Computed values

r²SCAN+rVV10 predicts that an N atom (bonded to 2 C) of intact adsorbed 1,2,4-triazole on Al2O3 (amorphous, 7.2 surface OH per nm²) (coverage 0.90 per nm²) (remark: one small patch, and a learned potential made the glass; the surface is metastable, as it has a lower form) has a minimum bond distance r_min(N–C) of 1.33 Å, a max. N-C bond distance of 1.35 Å and a z − z(top heavy atom of the adsorbate-free surface) of 2.1 Å.
r²SCAN+rVV10 gives an N atom (in C6H18N3Sn; bonded to 2 C and Sn) of reacted Sn(NMe2)4 (split into C6H18N3Sn (on Si) and C2H6N (on Si)) on bare Si(100), with buckled dimers (p(2×2)) (coverage 0.85 per nm²) (remark: other products may be lower) a minimum bond distance r_min(N–C) of 1.44 Å, a max. N-C bond distance of 1.45 Å, a bond length d(N-Sn) of 2.07 Å and a z − z(top heavy atom of the adsorbate-free surface) of 4.1 Å.
r²SCAN+rVV10 predicts that an N atom (in C3H8HfN; bonded to 2 C and Hf) of the adsorbed product of the step O-H* + (O)2Hf(NEtMe)2* → (O)3Hf(NEtMe)* + HNEtMe (earlier: Hf(NEtMe)4 binds at O-H and loses NEtMe as HNEtMe, then the grafted group loses NEtMe as HNEtMe to another O-H) on SiO2 (amorphous, 4.1 surface OH per nm²) (coverage 0.69 per nm²) (remark: one small patch, and a learned potential made the glass; the surface is metastable, as it has a lower form; the product may have lower forms) has a minimum bond distance r_min(N–C) of 1.45 Å, a max. N-C bond distance of 1.46 Å, a bond length d(N-Hf) of 1.97 Å and a z − z(top heavy atom of the adsorbate-free surface) of 2.0 Å.
r²SCAN+rVV10 predicts that an N atom (bonded to 2 C and Hf) of intact adsorbed HfCp(NMe2)3 on bare monoclinic HfO2(-111) (coverage 0.76 per nm²) has a minimum bond distance r_min(N–C) of 1.44 Å, a max. N-C bond distance of 1.46 Å, a bond length d(N-Hf) of 2.11 Å and a z − z(top heavy atom of the adsorbate-free surface) of 2.5 Å.
r²SCAN+rVV10 predicts that an N atom (bonded to 2 C and Ta, and to Ru of the surface; one of 3 alike) of intact adsorbed Ta(NMe2)5 on adsorbate-free Ru(0001) (coverage 0.99 per nm²) (remark: at best metastable, as a reacted form is lower) has a minimum bond distance r_min(N–C) of 1.46 Å, a max. N-C bond distance of 1.48 Å, a bond length d(N-Ta) of 2.29 Å, a N–Ru bond length to the surface of 2.27 Å and a z − z(top heavy atom of the adsorbate-free surface) of 2.4 Å.
r²SCAN+rVV10 predicts that an N atom (bonded to 2 C and Zr, and to Zn of the surface) of intact adsorbed Zr(NMe2)4 on bare amorphous InGaZnO4 (coverage 0.86 per nm²) (remark: one small patch, and a learned potential made the glass; partly dissociated, with a bond stretched by over 18%) has a minimum bond distance r_min(N–C) of 1.46 Å, a max. N-C bond distance of 1.48 Å, a bond length d(N-Zr) of 2.29 Å, a N–Zn bond length to the surface of 2.05 Å and a z − z(top heavy atom of the adsorbate-free surface) of 0.5 Å.
r²SCAN+rVV10 gives an N atom (in C4H12NSi; bonded to 2 C and Si, and to Mo of the surface) of reacted SiMe3(NMe2) (split into C4H12NSi (on Mo) and CH3 (on Mo)) on adsorbate-free Mo(110) (coverage 0.89 per nm²) (remark: other products may be lower) a minimum bond distance r_min(N–C) of 1.46 Å, a max. N-C bond distance of 1.47 Å, a bond length d(N-Si) of 1.84 Å, a N–Mo bond length to the surface of 2.27 Å and a z − z(top heavy atom of the adsorbate-free surface) of 2.3 Å.
r²SCAN+rVV10 predicts that an N atom (bonded to 2 C and Si, and to Si of the surface; one of 2 alike) of intact adsorbed SiH(NMe2)3 on bare CoSi2(111), ending in a Si-Co-Si trilayer (coverage 0.91 per nm²) (remark: at best metastable, as a reacted form is lower) has a minimum bond distance r_min(N–C) of 1.49 Å, a max. N-C bond distance of 1.50 Å, a bond length d(N-Si) of 1.81 Å, a N–Si bond length to the surface of 2.09 Å and a z − z(top heavy atom of the adsorbate-free surface) of 2.1 Å.